{"formula": "Ca1 Ni1 Rh1 Si2", "sg": "I-4m2", "case": "under uniaxial strain of +2.4% in the [110] direction, other dimensions fixed", "xc": "r2SCAN", "density of states within about 0.2 eV of the Fermi level [states/eV per atom]": 0.567, "energy relative to the unstrained cell [meV/atom]": 5.143, "uniaxial stress, positive in tension [GPa]": 4.014}
{"formula": "Hf1 S2 Sn1", "sg": "R-3m", "xc": "PET-OMat-S (machine-learned potential)", "remark": "without LO-TO splitting", "highest zone-center phonon frequency [cm-1]": 351}
{"formula": "Cu1 In1 Sn1", "sg": "F-43m", "xc": "HSE06", "calculated band gap [eV]": 0.00}
{"formula": "Fe3 Si2 W1", "sg": "P4/mmm", "case": "under uniaxial strain of +1.5% in the [100] direction, other dimensions fixed", "xc": "PBEsol", "density of states within about 0.2 eV of the Fermi level [states/eV per atom]": 0.530, "energy relative to the unstrained cell [meV/atom]": 3.905, "uniaxial stress, positive in tension [GPa]": 7.435}
{"formula": "PdPt2In3", "sg": "P-3m1", "xc": "PBEsol", "volume [Å³/atom]": 17.4}
{"formula": "Pb2ClF5", "sg": "I4mm", "xc": "HSE06", "lowest optical phonon at the zone centre (negative if imaginary) [cm⁻¹]": -35.81}
{"formula": "Cd5 S1 Te4", "sg": "R3m", "case": "-1.6% [1-100] uniaxial strain", "xc": "HSE06", "calculated band gap [eV]": 1.08}
{"formula": "cesium hexafluoroaurate(V)", "sg": "R-3", "case": "(10-10) plane strained biaxially by -3%, remaining dimensions unchanged", "xc": "PBEsol", "energy relative to the unstrained cell [meV/atom]": 3.417, "mean in-plane stress, positive in tension [GPa]": -1.107}